formula; space group; system; theory; remark; result
half-Heusler YPdSb; -; free carriers (electrons); HSE06+SOC; -; "Seebeck coefficient at 600 K (doping 1e+18 per cm³) -12 μV/K; Seebeck coefficient at 600 K (doping 1e+19 per cm³) -373 μV/K; Seebeck coefficient at 600 K (doping 1e+20 per cm³) -263 μV/K; Seebeck coefficient at 600 K (doping 1e+21 per cm³) -90 μV/K"
KScS2; R-3m; p-type transport; r2SCAN+SOC; -; "Seebeck coefficient at 600 K (doping 1e+18 per cm³) 639 μV/K; Seebeck coefficient at 600 K (doping 1e+19 per cm³) 442 μV/K; Seebeck coefficient at 600 K (doping 1e+20 per cm³) 252 μV/K; Seebeck coefficient at 600 K (doping 1e+21 per cm³) 83 μV/K"
Cs2Hg3Ge2S8; P-1; free carriers (electrons); HSE06+SOC; -; "Seebeck coefficient at 600 K (doping 1e+18 per cm³) -461 μV/K; Seebeck coefficient at 600 K (doping 1e+19 per cm³) -268 μV/K; Seebeck coefficient at 600 K (doping 1e+20 per cm³) -114 μV/K; Seebeck coefficient at 600 K (doping 1e+21 per cm³) -52 μV/K"
SrCuScS3; Cmcm; p-type transport; r2SCAN+SOC; The undoped crystal's own electrons and holes change the coefficient by 10 μV/K or more up to 10¹⁸ per cm³ at 900 K, and the second set's often at heavier doping and lower temperature too. Those values hang on the gap, and on giving electrons and holes the same relaxation time. r2SCAN usually makes a gap too narrow. HSE06 gives these bands a gap of 1.88 eV; "Seebeck coefficient at 600 K (doping 1e+18 per cm³) 624 μV/K; Seebeck coefficient at 600 K (doping 1e+19 per cm³) 428 μV/K; Seebeck coefficient at 600 K (doping 1e+20 per cm³) 244 μV/K; Seebeck coefficient at 600 K (doping 1e+21 per cm³) 105 μV/K"
Sr2AuP; P2_1/m; free carriers (electrons); r2SCAN+SOC; The undoped crystal's own electrons and holes change the coefficient by 10 μV/K or more up to 10¹⁸ per cm³ at 900 K, and the second set's often at heavier doping and lower temperature too. Those values hang on the gap, and on giving electrons and holes the same relaxation time. r2SCAN usually makes a gap too narrow. HSE06 gives these bands a gap of 1.18 eV; "Seebeck coefficient at 600 K (doping 1e+18 per cm³) -560 μV/K; Seebeck coefficient at 600 K (doping 1e+19 per cm³) -362 μV/K; Seebeck coefficient at 600 K (doping 1e+20 per cm³) -176 μV/K; Seebeck coefficient at 600 K (doping 1e+21 per cm³) -81 μV/K"
SrCaCr2O8; I-4m2; holes; HSE06+SOC; The holes are so heavy that they may hop rather than move in bands, which the calculation assumes; "Seebeck coefficient at 600 K (doping 1e+18 per cm³) 850 μV/K; Seebeck coefficient at 600 K (doping 1e+19 per cm³) 652 μV/K; Seebeck coefficient at 600 K (doping 1e+20 per cm³) 454 μV/K; Seebeck coefficient at 600 K (doping 1e+21 per cm³) 262 μV/K"
LaAgOTe; P4/nmm; p-type transport; r2SCAN+SOC; -; "Seebeck coefficient at 600 K (doping 1e+18 per cm³) 530 μV/K; Seebeck coefficient at 600 K (doping 1e+19 per cm³) 336 μV/K; Seebeck coefficient at 600 K (doping 1e+20 per cm³) 168 μV/K; Seebeck coefficient at 600 K (doping 1e+21 per cm³) 68 μV/K"
NaY(PO4)F; C2/m; holes; r2SCAN+SOC; The holes are so heavy that they may hop rather than move in bands, which the calculation assumes; "Seebeck coefficient at 600 K (doping 1e+18 per cm³) 856 μV/K; Seebeck coefficient at 600 K (doping 1e+19 per cm³) 658 μV/K; Seebeck coefficient at 600 K (doping 1e+20 per cm³) 460 μV/K; Seebeck coefficient at 600 K (doping 1e+21 per cm³) 263 μV/K"
ordered HgTe0.75S0.25; P-4m2; p-type transport; r2SCAN+SOC; The undoped crystal's own electrons and holes change the coefficient by 10 μV/K or more up to 10¹⁹ per cm³ at 300 K, up to 10²⁰ at 600 K and up to 10²⁰ at 900 K, and the second set's often at heavier doping and lower temperature too. Those values, of which some even have their sign reversed, hang on the gap, and on giving electrons and holes the same relaxation time. r2SCAN usually makes a gap too narrow. HSE06 gives these bands a gap of 0.02 eV; "Seebeck coefficient at 600 K (doping 1e+18 per cm³) -52 μV/K; Seebeck coefficient at 600 K (doping 1e+19 per cm³) 10 μV/K; Seebeck coefficient at 600 K (doping 1e+20 per cm³) 146 μV/K; Seebeck coefficient at 600 K (doping 1e+21 per cm³) 59 μV/K"
cubic Ba2CaWO6; -; p-type transport; HSE06+SOC; -; "Seebeck coefficient at 600 K (doping 1e+18 per cm³) 824 μV/K; Seebeck coefficient at 600 K (doping 1e+19 per cm³) 626 μV/K; Seebeck coefficient at 600 K (doping 1e+20 per cm³) 428 μV/K; Seebeck coefficient at 600 K (doping 1e+21 per cm³) 230 μV/K"
CaV2O6; C2/m; free carriers (electrons); HSE06+SOC; The electrons are so heavy that they may hop rather than move in bands, which the calculation assumes; "Seebeck coefficient at 600 K (doping 1e+18 per cm³) -881 μV/K; Seebeck coefficient at 600 K (doping 1e+19 per cm³) -683 μV/K; Seebeck coefficient at 600 K (doping 1e+20 per cm³) -484 μV/K; Seebeck coefficient at 600 K (doping 1e+21 per cm³) -286 μV/K"
ordered Hg0.75Cd0.25Se; Pmn2_1; free carriers (electrons); HSE06+SOC; -; "Seebeck coefficient at 600 K (doping 1e+18 per cm³) -154 μV/K; Seebeck coefficient at 600 K (doping 1e+19 per cm³) -73 μV/K"
Cu2MoO4; Fddd; free carriers (electrons); r2SCAN+SOC; -; "Seebeck coefficient at 600 K (doping 1e+18 per cm³) -784 μV/K; Seebeck coefficient at 600 K (doping 1e+19 per cm³) -586 μV/K; Seebeck coefficient at 600 K (doping 1e+20 per cm³) -388 μV/K; Seebeck coefficient at 600 K (doping 1e+21 per cm³) -195 μV/K"
C3H10CaCl2N2O4; P-1; p-type transport; r2SCAN+SOC; The holes are so heavy that they may hop rather than move in bands, which the calculation assumes; "Seebeck coefficient at 600 K (doping 1e+18 per cm³) 784 μV/K; Seebeck coefficient at 600 K (doping 1e+19 per cm³) 586 μV/K; Seebeck coefficient at 600 K (doping 1e+20 per cm³) 387 μV/K; Seebeck coefficient at 600 K (doping 1e+21 per cm³) 188 μV/K"
HfS3; P21/m; electrons; r2SCAN+SOC; -; "Seebeck coefficient at 600 K (doping 1e+18 per cm³) -606 μV/K; Seebeck coefficient at 600 K (doping 1e+19 per cm³) -408 μV/K; Seebeck coefficient at 600 K (doping 1e+20 per cm³) -216 μV/K; Seebeck coefficient at 600 K (doping 1e+21 per cm³) -88 μV/K"
ordered Mg0.5Zn0.5Se; Pmc2_1; p-type transport; HSE06+SOC; -; "Seebeck coefficient at 600 K (doping 1e+18 per cm³) 640 μV/K; Seebeck coefficient at 600 K (doping 1e+19 per cm³) 442 μV/K; Seebeck coefficient at 600 K (doping 1e+20 per cm³) 250 μV/K; Seebeck coefficient at 600 K (doping 1e+21 per cm³) 93 μV/K"
ScAlSe3; Ama2; p-type transport; r2SCAN+SOC; -; "Seebeck coefficient at 600 K (doping 1e+18 per cm³) 560 μV/K; Seebeck coefficient at 600 K (doping 1e+19 per cm³) 363 μV/K; Seebeck coefficient at 600 K (doping 1e+20 per cm³) 175 μV/K; Seebeck coefficient at 600 K (doping 1e+21 per cm³) 60 μV/K"
Na2ThF6; P321; electrons; r2SCAN+SOC; The electrons are so heavy that they may hop rather than move in bands, which the calculation assumes; "Seebeck coefficient at 600 K (doping 1e+18 per cm³) -851 μV/K; Seebeck coefficient at 600 K (doping 1e+19 per cm³) -652 μV/K; Seebeck coefficient at 600 K (doping 1e+20 per cm³) -454 μV/K; Seebeck coefficient at 600 K (doping 1e+21 per cm³) -253 μV/K"
Ca4Bi6O13; Amm2; free carriers (electrons); HSE06+SOC; -; "Seebeck coefficient at 600 K (doping 1e+18 per cm³) -598 μV/K; Seebeck coefficient at 600 K (doping 1e+19 per cm³) -399 μV/K; Seebeck coefficient at 600 K (doping 1e+20 per cm³) -202 μV/K; Seebeck coefficient at 600 K (doping 1e+21 per cm³) -37 μV/K"
ZnAl4As4Se; R3m; holes; HSE06+SOC; -; "Seebeck coefficient at 600 K (doping 1e+18 per cm³) 550 μV/K; Seebeck coefficient at 600 K (doping 1e+19 per cm³) 355 μV/K; Seebeck coefficient at 600 K (doping 1e+20 per cm³) 183 μV/K; Seebeck coefficient at 600 K (doping 1e+21 per cm³) 78 μV/K"
LaSbO4; P2_1/c; p-type transport; HSE06+SOC; -; "Seebeck coefficient at 600 K (doping 1e+18 per cm³) 767 μV/K; Seebeck coefficient at 600 K (doping 1e+19 per cm³) 569 μV/K; Seebeck coefficient at 600 K (doping 1e+20 per cm³) 373 μV/K; Seebeck coefficient at 600 K (doping 1e+21 per cm³) 194 μV/K"
TaS4; C2/c; p-type transport; HSE06+SOC; -; "Seebeck coefficient at 600 K (doping 1e+18 per cm³) 683 μV/K; Seebeck coefficient at 600 K (doping 1e+19 per cm³) 485 μV/K; Seebeck coefficient at 600 K (doping 1e+20 per cm³) 287 μV/K; Seebeck coefficient at 600 K (doping 1e+21 per cm³) 93 μV/K"
scheelite-type LiBiF4; -; p-type transport; r2SCAN+SOC; -; "Seebeck coefficient at 600 K (doping 1e+18 per cm³) 757 μV/K; Seebeck coefficient at 600 K (doping 1e+19 per cm³) 559 μV/K; Seebeck coefficient at 600 K (doping 1e+20 per cm³) 361 μV/K; Seebeck coefficient at 600 K (doping 1e+21 per cm³) 166 μV/K"
B-type Dy2O3; -; free carriers (electrons); r2SCAN+SOC; -; "Seebeck coefficient at 600 K (doping 1e+18 per cm³) -606 μV/K; Seebeck coefficient at 600 K (doping 1e+19 per cm³) -408 μV/K; Seebeck coefficient at 600 K (doping 1e+20 per cm³) -221 μV/K; Seebeck coefficient at 600 K (doping 1e+21 per cm³) -88 μV/K"
LaY3Sc4O12; Pm; electrons; r2SCAN+SOC; -; "Seebeck coefficient at 600 K (doping 1e+18 per cm³) -735 μV/K; Seebeck coefficient at 600 K (doping 1e+19 per cm³) -537 μV/K; Seebeck coefficient at 600 K (doping 1e+20 per cm³) -340 μV/K; Seebeck coefficient at 600 K (doping 1e+21 per cm³) -153 μV/K"
Cu3VSe4; P-43m; holes; r2SCAN+SOC; The undoped crystal's own electrons and holes change the coefficient by 10 μV/K or more up to 10¹⁸ per cm³ at 900 K, and the second set's often at heavier doping and lower temperature too. Those values hang on the gap, and on giving electrons and holes the same relaxation time. r2SCAN usually makes a gap too narrow. HSE06 gives these bands a gap of 1.69 eV; "Seebeck coefficient at 600 K (doping 1e+18 per cm³) 665 μV/K; Seebeck coefficient at 600 K (doping 1e+19 per cm³) 468 μV/K; Seebeck coefficient at 600 K (doping 1e+20 per cm³) 276 μV/K; Seebeck coefficient at 600 K (doping 1e+21 per cm³) 111 μV/K"
KBe2B3O7; C2/c; p-type transport; HSE06+SOC; -; "Seebeck coefficient at 600 K (doping 1e+18 per cm³) 796 μV/K; Seebeck coefficient at 600 K (doping 1e+19 per cm³) 597 μV/K; Seebeck coefficient at 600 K (doping 1e+20 per cm³) 400 μV/K; Seebeck coefficient at 600 K (doping 1e+21 per cm³) 206 μV/K"
YbClF; P4/nmm; holes; r2SCAN+SOC; "The undoped crystal's own electrons and holes change the coefficient by 10 μV/K or more up to 10¹⁹ per cm³ at 300 K, up to 10²¹ at 600 K and up to 10²¹ at 900 K, and the second set's often at heavier doping and lower temperature too. Those values, of which some even have their sign reversed, hang on the gap, and on giving electrons and holes the same relaxation time. r2SCAN usually makes a gap too narrow. HSE06 gives these bands a gap of 2.61 eV; The holes are so heavy that they may hop rather than move in bands, which the calculation assumes"; "Seebeck coefficient at 600 K (doping 1e+18 per cm³) -332 μV/K; Seebeck coefficient at 600 K (doping 1e+19 per cm³) -358 μV/K; Seebeck coefficient at 600 K (doping 1e+20 per cm³) -420 μV/K; Seebeck coefficient at 600 K (doping 1e+21 per cm³) 314 μV/K"
LaYCrN4; P2_1/m; free carriers (electrons); HSE06+SOC; -; "Seebeck coefficient at 600 K (doping 1e+18 per cm³) -680 μV/K; Seebeck coefficient at 600 K (doping 1e+19 per cm³) -481 μV/K; Seebeck coefficient at 600 K (doping 1e+20 per cm³) -283 μV/K; Seebeck coefficient at 600 K (doping 1e+21 per cm³) -93 μV/K"
BaAs2P; C2/m; p-type transport; r2SCAN+SOC; The undoped crystal's own electrons and holes change the coefficient by 10 μV/K or more up to 10¹⁸ per cm³ at 600 K and up to 10¹⁹ at 900 K, and the second set's often at heavier doping and lower temperature too. Those values, of which some even have their sign reversed, hang on the gap, and on giving electrons and holes the same relaxation time. r2SCAN usually makes a gap too narrow. HSE06 gives these bands a gap of 0.91 eV; "Seebeck coefficient at 600 K (doping 1e+18 per cm³) 542 μV/K; Seebeck coefficient at 600 K (doping 1e+19 per cm³) 385 μV/K; Seebeck coefficient at 600 K (doping 1e+20 per cm³) 200 μV/K; Seebeck coefficient at 600 K (doping 1e+21 per cm³) 85 μV/K"
Ca2LaSbO6; P2_1/c; free carriers (electrons); r2SCAN+SOC; -; "Seebeck coefficient at 600 K (doping 1e+18 per cm³) -599 μV/K; Seebeck coefficient at 600 K (doping 1e+19 per cm³) -403 μV/K; Seebeck coefficient at 600 K (doping 1e+20 per cm³) -223 μV/K; Seebeck coefficient at 600 K (doping 1e+21 per cm³) -116 μV/K"
Sb2SeS2; Pnma; electrons; HSE06+SOC; -; "Seebeck coefficient at 600 K (doping 1e+18 per cm³) -636 μV/K; Seebeck coefficient at 600 K (doping 1e+19 per cm³) -442 μV/K; Seebeck coefficient at 600 K (doping 1e+20 per cm³) -256 μV/K; Seebeck coefficient at 600 K (doping 1e+21 per cm³) -75 μV/K"